* Al7InP4As2Sb2 in Cm: r2SCAN (remark: doubtful: it includes the strain energy of another functional's geometry) energy of mixing from In4P2AsSb and Al4P2AsSb in the Pm structure 5.755 meV/atom